Computed values

a-InGaZnO4 (cooling rate 270 K/ps), O atom (bonded to 1 In and 2 Ga; 2.94 Å from the defect) at an O vacancy holding one H (charge +1; as H on metal; the missing O was bonded to 1 Ga and 3 Zn; nearest metals Ga at 1.8 Å, Zn at 2.1 Å, Zn at 2.3 Å, Zn at 2.8 Å and Zn at 2.9 Å); DFT-r2SCAN (remark: not checked against measurements; a learned potential made the glass; without the cell's charged background, about 0.2 eV higher per unit of positive charge; with the core hole its sign may differ); initial-state O 1s core-level binding energy shift relative to the O average in the defect-free film 0.01 eV; defect-induced initial-state shift in the O 1s binding energy of the same atom 0.04 eV
amorphous In-Ga-Zn oxide (In:Ga:Zn = 1:4:1), O atom (bonded to 2 Ga and 1 Zn; to 1 In, 2 Ga and 1 Zn without the defect; 3.05 Å from the defect) at interstitial H (charge -1; as a hydroxyl; nearest metals Ga at 2.6 Å, In at 2.7 Å, In at 2.8 Å, In at 2.9 Å and Zn at 2.9 Å); DFT-r2SCAN (remark: not checked against measurements; a learned potential made the glass; metals trap two of the electrons, and in HSE06 such forms are almost never as stable as charge +1; includes a lasting rearrangement of the glass; without the cell's charged background, about 0.2 eV higher per unit of positive charge; with the core hole its sign may differ); initial-state O 1s core-level binding energy shift relative to the O average in the defect-free film -0.89 eV; defect-induced initial-state shift in the O 1s binding energy of the same atom -0.63 eV